Crystal & Symmetry & Theory & Length of lattice vector a [Å] & b [Å] & Cell length c [Å] & Density [g/cc] & Mean nearest-neighbour (NN) spacing [Å] & avg. distance from Zr to its 6 NNs [Å] \\
\hline
orthorhombic ZrSnS4 & #74 & r²SCAN & 7.343 & 7.390 & 10.58 & 3.913 & 2.563 & 2.585 \\